crystal & symmetry & case & functional & remark & magnetization M [μ_B/atom] \\
\hline
(0001) ErH3O3 surface & P63/m & 3.5 Å thick & r²SCAN & not the ground state & 0.43 \\
Ta3Fe8Sn & R3m & - & r²SCAN & - & 1.29 \\
(010) Li3OsO4 surface & C2/m & 7.2 Å thick & r²SCAN & not the ground state; doubtful & 0.14 \\
(110) B2 TmAu surface & - & 7.5 Å thick & PBEsol & - & 0.59 \\
(001) V8AlGe2 surface & C2/m & 11.2 Å thick & r2SCAN+D3(BJ)-ATM & doubtful: the cells may be in different spin or electronic states, so their differences needn't come from the stated change & 0.00 \\
MgMnRhPt & F-43m & (110) surface, 4.3 Å film & TASK & - & 1.10 \\
IrRhCoCu & P3m1 & (11-20) surface, 7.9 Å film & optB88-vdW & - & 0.61 \\
TbHg & Pm-3m & - & r²SCAN & - & 3.12 \\
LaYPt4Ni6 & Immm & - & r2SCAN+rVV10 & - & 0.32 \\
(100) ScMnRuSi2 surface & I-4m2 & 7.7 Å thick & HSE06 & - & 0.65 \\
CrTiZrN3 & I4mm & - & r2SCAN+rVV10 & - & 0.41 \\
LaMnSbO6 & P312 & (11-20) surface, 10.2 Å film & TASK & - & 0.33 \\
(0001) Co2Si3 surface & P-3m1 & 13.9 Å thick & r²SCAN & - & 0.09 \\
V4O2HF7 & P1 & - & r²SCAN & - & 0.57 \\
(110) VMn2As surface & Fm-3m & 4.0 Å thick & r²SCAN & doubtful & 1.05 \\
(10-11) Ti7Co6 surface & R-3m & 4.2 Å thick & PBEsol+SOC & - & 0.23 \\